With r²SCAN, we obtain for near-interfacial arsenic vacancy in the HfO2/GaAs(110) system (0.9 Å into the GaAs from interface 1, the upper (110) face of GaAs against HfO2, at a site bonded to 3 Ga + 1 Hf) (remark: one site in one model; a metastable level in HSE06; the same calculation in HSE06 missed its lab check) a transition level above valence band of GaAs (+3/+2) of 0.03 eV.